DFT results

formula  space group  method  remark  E_f [eV atom⁻¹]  experiment
Zn2SnGeO6  R3  SevenNet-l3i5 (machine-learned potential)  -  -1.50  -
cubic intermetallic TiWRh4  No. 216  PBE  -  -0.01  -
hexagonal lanthanum platinum silver germanide (La2PtAgGe2)  No. 187  PBE  -  -0.82  -
alpha′-CoFe  -  PBEsol  -  -0.03  -
monoclinic titanium molybdenum germanide (TiMoGe4)  No. 13  r2SCAN  -  -0.20  -
orthorhombic bismuth scandium aluminum nitride (BiSc6AlN8)  No. 25  MACE-MPA-0 (machine-learned potential)  -  -1.40  -
Mg3ZnSe4  P-6m2  MACE-MPA-0 (machine-learned potential)  -  -1.04  -
trigonal Ga2InP2Sb  No. 156  PBEsol  -  -0.13  -
monoclinic indium gallium aluminum antimonide (InGaAl2Sb4)  No. 8  PET-MAD-S 1.6 (machine-learned potential)  -  -0.24  -
rhombohedral copper indium telluride (CuInTe2)  No. 166  PBE  -  -0.21  CuInTe2 (I-42d): formation enthalpy = -107.1 kJ/mol
cubic perovskite O3SrZr  -  r2SCAN  -  -3.55  O3SrZr (Pnma): formation enthalpy = -1767.3 kJ/mol (298 K)
AgKTa2S6  Cmmm  PET-MAD-S 1.6 (machine-learned potential)  -  -0.89  -
tetragonal Ce2O2Te  No. 139  PBE  -  -2.85  -
orthorhombic hafnium tin oxide (HfSn3O8)  No. 47  r2SCAN  doubtful: it includes the strain energy of another functional's geometry  -2.21  -
orthorhombic CGe3HfSi3  No. 25  LDA  doubtful: it includes the strain energy of another functional's geometry  0.12  -
tetragonal lanthanum yttrium scandium oxide (LaYSc2O6)  No. 123  PBEsol  -  -3.30  -
ReSSe  P-3m1  optB88-vdW  -  -0.24  -
GePb2O6  C222  PBE  doubtful  -0.81  -
trigonal yttrium scandium aluminum nitride (YScAlN3)  No. 156  PET-OMAD-S (machine-learned potential)  -  -1.64  -
tetragonal cesium manganese phosphide (CsMn2P2)  No. 139  PET-OMat-S (machine-learned potential)  -  -0.50  -
TiGe3C4  P3m1  LDA  -  0.30  -
HfZr3N4  P-6m2  PBEsol  -  -1.93  -
Sn2SSe3  C2  PBEsol  -  -0.28  -
RbMnSn3O8  Cm  PBE+U  -  -2.06  -